The (100) face of BaGaAlTe4 (P4/nbm) (16.8 Å slab) was studied in BEEF-vdW, where its electron affinity equals 4.42 eV.
The (100) surface of ferruccite (NaBF4) (Cmcm) (10.2 Å film) was studied in optB88-vdW (remark: doubtful: the cell isn't fully relaxed), where its electron affinity equals 1.86 eV.
Within GAM, the (11-20) face of ZnMoF6 (R-3) (13.0 Å slab) is found to have an electron affinity of 6.00 eV.
The (001) face of monoclinic ZnMoO4 (9.7 Å slab) was studied in LDA, where its electron affinity equals 5.20 eV.
The (110) surface of TiVO4 (C2221) (4.6 Å film) was studied in PBEsol, where its electron affinity equals 5.24 eV.
The (010) surface of PbCd2Se3 (C2/c) (12.3 Å film) was studied in LDA, where its electron affinity equals 4.31 eV.
Within r2SCAN, the (11-20) face of TlCdSbBr6 (P312) (14.3 Å slab) is found to have an electron affinity of 3.57 eV.
The (11-20) face of ordered AlP0.75As0.25 (P3m1) (5.8 Å slab) was studied in MS-PBEl, where its electron affinity equals 4.26 eV.
A sheet of VSCl (C2/m) (1-layer) was studied in PBEsol+SOC, where its electron affinity equals 5.03 eV.
Within HSE06, the (111) face of Se (Pm-3m) (9.7 Å slab) is found to have an electron affinity of 6.13 eV. Measurements on Se (hexagonal, P3121) find an electron affinity of 4.73 eV.
Within r2SCAN, the (11-20) face of CsCaSbCl6 (P312) (14.0 Å slab) is found to have an electron affinity of 3.28 eV.
Within r2SCAN+D3(BJ), a sheet of Hf2TiSe6 (P-31m) (4 layers) is found to have an electron affinity of 5.34 eV.
Within HSEsol, the (100) face of Li4CuNCl2 (Immm) (9.0 Å slab) is found to have an electron affinity of 2.83 eV.
The (110) face of In3P2Sb (Cmc2_1) (8.4 Å slab) was studied in HISS+SOC, where its electron affinity equals 3.58 eV.
Within HISS, a sheet of ScClI2 (C2/m) (1-layer) is found to have an electron affinity of 3.53 eV.
Within LDA+U, a sheet of MnS2O6F2 (P-3) (number of layers: 3) is found to have an electron affinity of 2.64 eV.